Computed values

crystal & symmetry & functional & result \\
\hline
Ca$_2$CdPd$_2$ & Immm, No. 71 & r²SCAN & mean Bader charge (Ca) 1.36 e; mean Bader charge (Pd) -1.21 e; mean Bader charge (Cd) -0.29 e \\
CuFeMg$_{30}$O$_{32}$ & P4/mmm, No. 123 & r2SCAN+U & mean Bader charge (Cu) 1.13 e; mean Bader charge (Mg) 1.74 e; mean Bader charge (Fe) 1.40 e; mean Bader charge (O) -1.71 e \\